Simulation summary

Crystal & Space group & Case & Method & Result \\
\hline
Mg5PdZn2 & Fmmm & - & SOGGA & mean density of states in a window of roughly ±0.4 eV centred on E_F 0.313 states/eV per atom \\
Sr2MgIn2 & P4/mbm & Zn substituting for In, 1 in 12 & SevenNet-0 (machine-learned potential) & energy of substitution 0.42 eV \\